{"formula": "Al(acac)(CH3CH(CH2)CH3)2 on the mixed Al/Ni termination of NiAl(110)", "case": "acac: acetylacetonate", "xc": "rev-vdW-DF2", "shortest C–Ni bond length between adsorbate and surface [Å]": 2.05, "shortest O–Al bond length between adsorbate and surface [Å]": 1.86, "shortest C–Al bond length between adsorbate and surface [Å]": 2.51, "length of the longest Al-C bond within the adsorbed species [Å]": 1.99, "maximum C-C bond length within the adsorbate [Å]": 1.54, "length of the longest Al-O bond within the adsorbed species [Å]": 1.90}
{"formula": "CH2CHCH2 on Ni-terminated δ-Ni2Si(100), indexed with b < a < c", "xc": "rev-vdW-DF2", "shortest C–Ni bond length between adsorbate and surface [Å]": 2.04, "length of the longest C-H bond within the adsorbed species [Å]": 1.10, "maximum C-C bond length within the adsorbate [Å]": 1.45}
{"formula": "CH3N(CH3)CH2C(CH3)O_ads on nickel (111)", "xc": "rev-vdW-DF2", "shortest C–Ni bond length between adsorbate and surface [Å]": 1.96, "shortest O–Ni bond length between adsorbate and surface [Å]": 2.00, "shortest N–Ni bond length between adsorbate and surface [Å]": 2.09, "maximum C-C bond length within the adsorbate [Å]": 1.53, "carbon–oxygen bond length in the adsorbate [Å]": 1.39, "length of the longest C-N bond within the adsorbed species [Å]": 1.49}